First-principles data

[DFT (PBE)] AgCdInI6 (#5): E_form = -0.48 eV/atom
[r2SCAN meta-GGA] TiFeGe (#62), nonmagnetic calculation: average volume per atom = 13.7 Å3/atom
[r2SCAN meta-GGA] U2OsB6 (#55): calculated density = 12.62 g/cm^3, energy above the convex hull of competing phases = -2 meV atom⁻¹, E_coh = 6.80 eV/atom, total DOS at the Fermi energy = 0.55 per eV per atom
[r2SCAN meta-GGA] GdNiAs (P63/mmc): maximum on-site magnetic moment = 7.10 μ_B, saturation magnetization = 1.51 T, magnitude of the spin polarisation of the Fermi-level density of states = 37 %, E(lowest non-FM order) − E(FM) = 18 meV per magnetic atom
[r2SCAN meta-GGA] Ca2Ir2Be (#15): maximum on-site magnetic moment = 0.19 μ_B, saturation magnetization = 0.05 T, magnitude of the spin polarisation of the Fermi-level density of states = 8 %, E(lowest non-FM order) − E(FM) = 1 meV per magnetic atom
[r2SCAN+U] MgWMoO7 (#146): E_form = -2.27 eV/atom
[r2SCAN+rVV10] Rb3ScCl6 (Fm-3m): computed bandgap = 4.61 eV
[r2SCAN meta-GGA] V9Ir3Si4 (P-4m2): calculated density = 9.23 g/cm^3, E_coh = 5.74 eV/atom, total DOS at the Fermi energy = 0.646 per eV per atom
[rev-vdW-DF2] Ag2PtBr6 (#148): calculated density = 6.24 g/cm^3, energy above the convex hull of competing phases = -41 meV atom⁻¹
[r2SCAN+U+rVV10 fit to orders, mean field] MgNiO2 (#123): MFA antiferromagnetic transition temperature T_N by energy-mapping analysis = 501 K
[r2SCAN meta-GGA] AcNpO4 (#15): E_form = -3.55 eV/atom
[r2SCAN meta-GGA] KAlF4 (#13): calculated density = 2.73 g/cm^3, E_coh = 4.92 eV/atom